DFT results

Q: What does HSEsol give for NaCaCdSb [F-43m] (remark: doubtful: the gap is so narrow that the bands may be inverted)?
A: The hole mass (harmonic mean over directions) is 0.330 m_e.

Q: What does HSE06 give for Sn3TeSe5 [R3]?
A: The calculated band gap is 0.94 eV.